compound & symmetry & system & functional & remark & result \\
\hline
interstitially dissolved B in the subsurface region of RhAl(110) terminated by Al and Rh & - & B coverage of 1.3 atoms/nm², most favorable site at most 2.15 Å beneath the surface & rev-vdW-DF2 & - & vibrational frequency of B in the fixed host (lowest of three modes) 471 cm⁻¹; vibrational frequency of B in the fixed host (middle of three modes) 482 cm⁻¹; vibrational frequency of B in the fixed host (highest of three modes) 552 cm⁻¹ \\
the reaction Ru(Me-amd)2(CO)2* + H* → Ru(Me-amd)(CO)2* + HMe-amd* on Ru(0001) precovered with 5.0 H per nm² & - & 1.59 nm² cell, HMe-amd: N,N'-dimethylacetamidine, Me-amd: N,N'-dimethylacetamidinate & r²SCAN+rVV10//rev-vdW-DF2 & the same calculation in rev-vdW-DF2 missed its lab check on clean surfaces' barriers; the barrier may be far too high, as the path may not begin at the reactant's lowest pose; the saddle has no imaginary mode on a rigid slab; the search may have missed a lower arrangement of the layer; the barrier may be too low, as DFT didn't follow the whole path; DFT didn't follow the whole path & activation barrier from the separately adsorbed reactants 1.85 eV \\
zincblende SiGe & - & O_i-V_Si, chemically ordered alloy, total spin moment of 1 μ_B in the -1 charge state and 0 μ_B in the -2 charge state & HISS & the same atoms are lower as another defect; such values missed their lab check & vertical emission energy if radiative (electron capture at charge -1) 0.09 eV; vertical photoionization energy (electron release from charge -2) 0.42 eV; vertical emission energy if radiative (hole capture at charge -2) 0.93 eV; vertical photoionization energy (hole release from charge -1) 1.26 eV \\
InP (F-43m) with As on 6.25% of the P sites (1.2×10²¹ cm⁻³) & - & periodic array of neutral dopants, at the undoped r2SCAN+rVV10 lattice, no spin-orbit coupling & TASK on r²SCAN geometries & not checked against measurements & number of free carriers per dopant in the host's bands 0.00 \\
single hafnium atom on the (100) face of palladium & - & - & transition-state theory on r²SCAN+rVV10 with PBEsol's prefactor & this method missed its lab check on barriers; the slab's magnetism may be an artefact; the prefactor is assumed, and may be tenfold off & rate per path of exchange with a surface atom (25 °C) 4100 s⁻¹; rate per path of exchange with a surface atom (100 °C) 230000 s⁻¹; rate per path of exchange with a surface atom (250 °C) 2.4e+07 s⁻¹; rate per path of exchange with a surface atom (400 °C) 3.1e+08 s⁻¹ \\
adsorbed P monomer on ML 1T-ZrS2 & - & - & rev-vdW-DF2 & not checked against measurements & adsorption energy from the free atom (negative if bound) -1.752 eV \\
zircon-type HfSiO4 & - & V_Si-Ti_Hf, charge -3, spin 1/2, about Cs symmetry, nucleus: Ti with 6 O at 1.75 to 2.39 Å, part of the defect, 3.73 Å from the atom with the most spin & DD-PBE0 on HSE06 geometries & transition-metal guests' couplings missed their lab check & isotropic ⁴⁷Ti hyperfine coupling a 0.14 MHz; axial ⁴⁷Ti hyperfine coupling b (A∥ = a + 2b) -0.12 MHz \\
fluorinated In2O3(111) surface of the bixbyite phase at a F coverage of 3.4 nm⁻² & - & reaction In* + 3 F* + 3 SiI4(g) → In vacancy + InI3(g) + 3 SiFI3(g) at a top In atom (originally bonded to 3 O and 3 F), cell area 1.78 nm² & RPBE//r²SCAN+rVV10 & r2SCAN+rVV10 missed its lab check on which materials etch & overall reaction energy per atom removed -0.25 eV \\
a-In-Zn-O (cation ratio In:Zn = 2:1) & - & Zn atom (bonded to 5 O; 3.82 Å from the defect) at an O vacancy holding one H (charge +1; as H on metal; the missing O was bonded to 3 In and 1 Zn; nearest metals In at 2.3 Å, In at 2.4 Å, In at 2.4 Å, Zn at 2.7 Å and In at 2.9 Å) & DFT (r2SCAN) & such values missed their lab check; a learned potential made the glass; the structure isn't a minimum in HSE06; includes a lasting rearrangement of the glass & quadrupole coupling C_Q of ⁶⁷Zn 12.3 MHz; field-gradient asymmetry η 0.82 \\
diffusion of the interstitial H along the Σ5 (210)[001] symmetric tilt grain boundary in diamond-cubic Si & - & q = 0 & DFT (r2SCAN) & not checked against measurements; a filled level lies in the conduction band, so the defect's own charge may not be the cell's & migration barrier (along [1-20]) 0.67 eV; migration barrier in the easiest direction minus the bulk's -0.01 eV; migration barrier in the easiest direction minus the bulk's, plus the segregation energy -0.42 eV \\
C1 Ta1 & Fm-3m, cubic & V_Ta–P complex, P at a site neighboring 3 C & DFT (r2SCAN) & not checked against measurements; the small cell strains the interstitial, raising its energy & binding energy of interstitial P to the vacancy (positive if they attract, without zero-point energy) 5.86 eV; binding energy of interstitial P to the vacancy (positive if they attract, with zero-point energy) 5.88 eV \\
gas-phase reaction Ru(cyclo[CHCHCHCHN])(EtCp) + Si(OH)3(Si(OH)3) → Ru(Si(OH)3)(EtCp) + Si(OH)3(cyclo[NCHCHCHCH]) & - & second reactant: a molecular model of an oxygen vacancy, which is an Si-Si bond; surface modeled: silica & PW6B95-D3(BJ)//ωB97X-D3(BJ) & not checked against measurements; the new group bends back onto the metal, which a surface may not allow & reaction enthalpy at 298 K 139.6 kJ/mol \\
near-interfacial O_i defect in an a-Al2O3/a-InGaZnO4 stack & - & 1.5 Å into the amorphous InGaZnO4 from interface 2, bonded to 1 In + 2 O at charge +2, bonded to 1 Al + 1 Ga + 1 In + 1 Zn at charge -2 & DFT (r2SCAN) & one site in one model; shallow levels aren't counted; includes a wider rearrangement of the stack; its depth differs with its charge & stable charge with the Fermi level at the VBM of amorphous InGaZnO4 1 e; stable charge with the Fermi level at the CBM of amorphous InGaZnO4 -2 e \\
reaction Sc(MeCp)3* → Sc(cyclo[C(CH2)CHCHCHCH])(MeCp)2* + H* on Al/Sc-terminated Al3Sc(111) precovered with 6.9 H per nm² & - & A = 2.03 nm² & harmonic transition-state theory on rev-vdW-DF2 & this method missed its lab check on clean surfaces' barriers; the barrier may be too high, as the path starts above the reactants' lowest state; the search may have missed a lower arrangement of the layer; any barrier to entering the layer is left out; may be too fast, as any rise to the separated fragments isn't counted & log10 of the reaction probability per collision from the gas (300 °C, if the layer doesn't block it) -7.0 \\
amorphous In-Zn oxide (In:Zn = 5:1) & - & O atom (bonded to 2 In and 1 Zn; 3.18 Å from the defect) at an O vacancy (charge +2; the missing O was bonded to 3 In; nearest metals In at 2.3 Å, In at 2.5 Å, In at 3.2 Å, In at 3.6 Å and In at 3.7 Å) & HSE06 on r²SCAN geometries & such values missed their lab check; a learned potential made the glass; includes a lasting rearrangement of the glass & quadrupole coupling C_Q of ¹⁷O 3.80 MHz \\
ZrN (100) surface, bare before adsorption, with 2.4 × 10¹⁴ O atoms/cm² adsorbed & - & cell area 0.84 nm² & r²SCAN+rVV10 & a rebuilt layer, which a real surface needn't reach & mean Bader charge (added O bonded to 2 Zr) -1.22 e; mean O-Zr bond length (added O bonded to 2 Zr) 1.996 Å \\
monoclinic ZrO2 & - & point defect Cl_O, charge 0, at a 3-fold site of O, C1 symmetry, atom: the defect's Cl, with 3 Zr and 9 O as neighbours & DFT (r2SCAN) & - & on-site force constant (stiffest axis, with all other atoms held) 24.1 eV/Å²; on-site force constant (middle axis, with all other atoms held) 9.53 eV/Å²; on-site force constant (softest axis, with all other atoms held) 4.63 eV/Å² \\
NH* dissociation to H* and N* on the Pt(111) surface & - & - & harmonic transition-state theory on RPBE//rev-vdW-DF2 & - & log10 of the forward rate constant in s⁻¹ (200 °C) 1.0; log10 of the forward rate constant in s⁻¹ (300 °C) 3.2; log10 of the forward rate constant in s⁻¹ (400 °C) 4.7; log10 of the backward rate constant in s⁻¹ (300 °C, per site at unit coverages) 4.8 \\
TiAl3 & I4/mmm & (001) surface, D022 structure, 17.1 Å slab, relaxed in the 1×1 cell, cut between atomic planes 2.14 Å apart, with Al outermost on one side and Ti and Al on the other, on the side cut with Al outermost, for the Al atom 2.10 Å below the outermost atom & DFT (r2SCAN) & r2SCAN probably overstates the clean faces' magnetism & atomic magnetic moment 0.00 μB \\
amorphous In-Zn oxide (In:Zn = 1:3) & - & O atom (bonded to 1 In and 3 Zn; to 4 Zn without the defect; 2.43 Å from the defect) at an O vacancy (charge +2; the missing O was bonded to 2 In and 1 Zn; nearest metals In at 2.4 Å, In at 2.4 Å, Zn at 2.7 Å, Zn at 3.0 Å and Zn at 3.4 Å) & HSE06 on r²SCAN geometries & such values missed their lab check; a learned potential made the glass & quadrupole coupling C_Q of ¹⁷O -2.49 MHz \\
O vacancy decorated with 2 H atoms in the interfacial region of Si4O5N2 on Si(001) & - & 4.7 angstroms inside the Si4O5N2 (amorphous) from interface 1 & DFT (r2SCAN) & one site in one model; one charge is only metastable; the passivant doesn't stay bonded at the defect; its depth differs with its charge; the same calculation in HSE06 missed its lab check & transition level above valence band of Si (+1/0) -4.08 eV \\
wurtzite AlN & P63mc & Au on Al's site, charge +2, spin 1, about C3v symmetry, nucleus: Al with 4 N at 1.86 to 1.89 Å, 1.89 Å from the atom with the most spin, mean of 6 alike & r²SCAN on HSE06 geometries & - & quadrupole coupling eQVzz/h of ²⁷Al 4.56 MHz; net spin on the atom (in its Voronoi cell) 0.006 electrons \\
gaseous GeI2 & - & name: diiodogermylene & binary-encounter-Bethe (BEB) theory on G0W0 levels//ωB97X-D3(BJ) & not checked against measurements & electron-impact ionization rate coefficient (Maxwellian electrons, kT = 2 eV) 1e-15 m³/s; electron-impact ionization rate coefficient (Maxwellian electrons, kT = 3 eV) 6.9e-15 m³/s; electron-impact ionization rate coefficient (Maxwellian electrons, kT = 5 eV) 3.6e-14 m³/s; electron-impact ionization rate coefficient (Maxwellian electrons, kT = 10 eV) 1.5e-13 m³/s \\
a-Ga-Zn-O (cation ratio Ga:Zn = 1:5) & - & O atom (bonded to 4 Zn; 2.95 Å from the defect) at interstitial H (charge +1; as a hydroxyl; nearest metals Zn at 2.3 Å, Zn at 2.5 Å, Zn at 2.5 Å, Zn at 2.6 Å and Zn at 2.7 Å) & LAK on r²SCAN geometries & such values missed their lab check; a learned potential made the glass & quadrupole coupling C_Q of ¹⁷O -2.49 MHz \\